HSE06 hybrid DFT gives F substituting for O paired with an O vacancy defect in ZnO (zinc oxide) an E_b (isolated defects minus complex) for Fermi level at the valence band maximum of -0.82 eV, an E_b (isolated defects minus complex) for Fermi level in the middle of the gap of -0.67 eV, an E_b (isolated defects minus complex) for Fermi level at the conduction band minimum of 0.06 eV and an E_b (isolated defects minus complex) for neutral pair from neutral constituents of 0.06 eV.

PBE0 gives N substituting for O paired with H at an interstitial site in hexagonal lanthanum oxide (remark: the host may rearrange around N_O–H_i(+6); N_O–H_i(+6) may not be converged; the host may rearrange around N_O(+5); N_O(+5) may not be converged) an E_b (isolated defects minus complex) for (N(O)–Hᵢ)⁺⁶ formed from N(O)⁺⁵ + Hᵢ⁺¹ of -0.46 eV.

HSE06 hybrid DFT predicts that N on O's site next to Sr on Hf's site in monoclinic HfO2 in P21/c (remark: the host may rearrange around N_O–Sr_Hf(+4); N_O–Sr_Hf(+4) may not be converged; the host may rearrange around N_O(+6); N_O(+6) may not be converged; the host may rearrange around Sr_Hf(+2)) has an E_b (isolated defects minus complex) for Fermi level at the host's own trapped hole's level of 0.59 eV.

r2SCAN meta-GGA gives Be on Al's site next to interstitial H in wurtzite AlN in P63mc an E_b (isolated defects minus complex) for (Be(Al)–Hᵢ)⁰ formed from Be(Al)⁻¹ + Hᵢ⁺¹ of 1.92 eV and an E_b (isolated defects minus complex) for (Be(Al)–Hᵢ)⁻² formed from Be(Al)⁻¹ + Hᵢ⁻¹ of -0.48 eV.

HSE06 hybrid DFT gives Mg substituting for Hf paired with Y substituting for Zr in HfZrO₄ (HZO) in Pc (ordered mixed crystal) an E_b (isolated defects minus complex) for (Mg(Hf)–Y(Zr))⁻³ formed from Mg(Hf)⁻² + Y(Zr)⁻¹ of -0.24 eV.

HSE06 hybrid DFT predicts that Zn substituting for Ga paired with Zn substituting for Ga in GaSb (gallium antimonide) has an E_b (isolated defects minus complex) for (Zn(Ga)–Zn(Ga))⁻² formed from Zn(Ga)⁻¹ + Zn(Ga)⁻¹ of -0.23 eV.

HSE06 hybrid DFT gives C substituting for O paired with La substituting for Zr in monoclinic zirconia an E_b (isolated defects minus complex) for Fermi level in the middle of the gap of 1.37 eV, an E_b (isolated defects minus complex) for Fermi level at the conduction band minimum of -0.81 eV and an E_b (isolated defects minus complex) for neutral pair from neutral constituents of 3.16 eV.

PBE0 predicts that Mg substituting for In paired with Zr substituting for In in cubic indium oxide has an E_b (isolated defects minus complex) for (Mg(In)–Zr(In))⁺¹ formed from Mg(In)⁰ + Zr(In)⁺¹ of 0.13 eV and an E_b (isolated defects minus complex) for (Mg(In)–Zr(In))⁰ formed from Mg(In)⁻¹ + Zr(In)⁺¹ of 0.48 eV.

HSE06 hybrid DFT predicts that Mg on Al's site next to a vacancy of Al in alpha-Al2O3 in R-3c (remark: Mg_Al–v_Al(-4) may not be converged; Mg_Al–v_Al can rearrange into a lower defect; v_Al can rearrange into a lower defect) has an E_b (isolated defects minus complex) for (Mg(Al)–Vac(Al))⁻⁴ formed from Mg(Al)⁻¹ + Vac(Al)⁻³ of -1.12 eV.

PBE0 gives an O vacancy defect paired with H at an interstitial site in beta-gallium oxide in C2/m (remark: the atom fills the vacancy) an E_b (isolated defects minus complex) for (Vac(O)–Hᵢ)⁺¹ formed from Vac(O)⁰ + Hᵢ⁺¹ of 0.48 eV.

HSE06 hybrid DFT gives As substituting for Si paired with S substituting for O in low quartz (silica) (remark: S_O(+2) may not be converged; the host may rearrange around S_O(+2)) an E_b (isolated defects minus complex) for Fermi level at the valence band maximum of -0.60 eV.

r2SCAN meta-GGA predicts that O substituting for C paired with a Si vacancy defect in 3C-silicon carbide in F4̄3m (remark: v_Si can rearrange into a lower defect) has an E_b (isolated defects minus complex) for (O(C)–Vac(Si))⁺¹ formed from O(C)⁺² + Vac(Si)⁻¹ of 3.40 eV, an E_b (isolated defects minus complex) for (O(C)–Vac(Si))⁰ formed from O(C)⁺¹ + Vac(Si)⁻¹ of 4.10 eV and an E_b (isolated defects minus complex) for (O(C)–Vac(Si))⁻¹ formed from O(C)⁰ + Vac(Si)⁻¹ of 4.04 eV.

HSE06 hybrid DFT gives Al substituting for Y paired with Al substituting for Y in C-type yttrium oxide an E_b (isolated defects minus complex) for Fermi level in the middle of the gap of 0.41 eV, an E_b (isolated defects minus complex) for Fermi level at the conduction band minimum of 0.18 eV and an E_b (isolated defects minus complex) for neutral pair from neutral constituents of 0.41 eV.

HSE06 hybrid DFT gives Mn substituting for Ga paired with a Ga vacancy defect in GaN (gallium nitride) an E_b (isolated defects minus complex) for (Mn(Ga)–Vac(Ga))⁺² formed from Mn(Ga)⁺¹ + Vac(Ga)⁺¹ of 0.74 eV, an E_b (isolated defects minus complex) for (Mn(Ga)–Vac(Ga))⁺¹ formed from Mn(Ga)⁺¹ + Vac(Ga)⁰ of 0.94 eV, an E_b (isolated defects minus complex) for (Mn(Ga)–Vac(Ga))⁰ formed from Mn(Ga)⁰ + Vac(Ga)⁰ of 0.81 eV, an E_b (isolated defects minus complex) for (Mn(Ga)–Vac(Ga))⁻¹ formed from Mn(Ga)⁰ + Vac(Ga)⁻¹ of 0.81 eV, an E_b (isolated defects minus complex) for (Mn(Ga)–Vac(Ga))⁻² formed from Mn(Ga)⁻¹ + Vac(Ga)⁻¹ of 0.59 eV and an E_b (isolated defects minus complex) for (Mn(Ga)–Vac(Ga))⁻³ formed from Mn(Ga)⁻¹ + Vac(Ga)⁻² of 0.10 eV.

r2SCAN meta-GGA predicts that N substituting for O paired with H at an interstitial site in rutile germanium dioxide (remark: N_O–H_i(+6) can rearrange into a lower defect; N_O–H_i(+6) may not be converged; the host may rearrange around N_O–H_i(+6); N_O(+5) can rearrange into a lower defect; N_O(+5) may not be converged; the host may rearrange around N_O(+5)) has an E_b (isolated defects minus complex) for (N(O)–Hᵢ)⁺⁶ formed from N(O)⁺⁵ + Hᵢ⁺¹ of -1.12 eV.

HSE06 hybrid DFT predicts that Zn on the Ga site paired with an In vacancy defect in InGaZnO₄ (IGZO) in P2/m (ordered mixed crystal) (remark: Zn_Ga–v_In(+1) can rearrange into a lower defect; the host may rearrange around Zn_Ga–v_In(+1); a lower state of Zn_Ga–v_In(+1) may be missing; Zn_Ga–v_In can rearrange into a lower defect; the host may rearrange around v_In(0)) has an E_b (isolated defects minus complex) for (Zn(Ga)–Vac(In))⁺¹ formed from Zn(Ga)⁺¹ + Vac(In)⁰ of 1.10 eV.

r2SCAN meta-GGA gives B on Si's site next to C on Si's site in diamond cubic Si in Fd-3m an E_b (isolated defects minus complex) for (B(Si)–C(Si))⁻¹ formed from B(Si)⁻¹ + C(Si)⁰ of -0.75 eV.

r2SCAN meta-GGA predicts that Si substituting for As paired with Li at an interstitial site in GaAs (gallium arsenide) has an E_b (isolated defects minus complex) for (Si(As)–Liᵢ)⁰ formed from Si(As)⁻¹ + Liᵢ⁺¹ of 0.38 eV.

PBE0 predicts that Be substituting for B paired with a N vacancy defect in BN (boron nitride) in F4̄3m (remark: Be_B–v_N(-2) has rearranged away from the named sites; v_N can rearrange into a lower defect) has an E_b (isolated defects minus complex) for (Be(B)–Vac(N))⁻² formed from Be(B)⁻¹ + Vac(N)⁻¹ of 0.14 eV.

HSE06 hybrid DFT predicts that substitutional Mg paired with substitutional Mg in diamond (carbon) has an E_b (isolated defects minus complex) for Fermi level in the middle of the gap of 4.40 eV, an E_b (isolated defects minus complex) for Fermi level at the conduction band minimum of -0.37 eV and an E_b (isolated defects minus complex) for neutral pair from neutral constituents of 2.42 eV.

r2SCAN meta-GGA predicts that B substituting for Be paired with H at an interstitial site in α-beryllium oxide (remark: B_Be–H_i(-4) may not be converged) has an E_b (isolated defects minus complex) for (B(Be)–Hᵢ)⁻⁴ formed from B(Be)⁻³ + Hᵢ⁻¹ of 0.60 eV.

HSE06 hybrid DFT predicts that substitutional Bi paired with substitutional C in Ge (germanium) has an E_b (isolated defects minus complex) for Fermi level at the valence band maximum of 0.04 eV, an E_b (isolated defects minus complex) for Fermi level in the middle of the gap of 0.04 eV, an E_b (isolated defects minus complex) for Fermi level at the conduction band minimum of 0.44 eV and an E_b (isolated defects minus complex) for neutral pair from neutral constituents of 0.34 eV.

r2SCAN meta-GGA gives Cl substituting for S paired with Re substituting for Mo in 2H-molybdenum disulfide in P6₃/mmc (remark: the donor level of Re_Mo is probably too deep) an E_b (isolated defects minus complex) for (Cl(S)–Re(Mo))⁺² formed from Cl(S)⁺¹ + Re(Mo)⁺¹ of -0.68 eV, an E_b (isolated defects minus complex) for (Cl(S)–Re(Mo))⁺¹ formed from Cl(S)⁰ + Re(Mo)⁺¹ of 0.08 eV and an E_b (isolated defects minus complex) for (Cl(S)–Re(Mo))⁰ formed from Cl(S)⁰ + Re(Mo)⁰ of 0.50 eV.